Simulation summary

Compound & Symmetry & Theory & Formation energy [eV/atom] \\
\hline
FeNi$_2$ intermetallic & Cm, No. 8 & r²SCAN & 0.0 \\
lithium iron chloride LiFe$_2$Cl$_6$ & C2, No. 5 & r2SCAN+U+rVV10 & -1.3 \\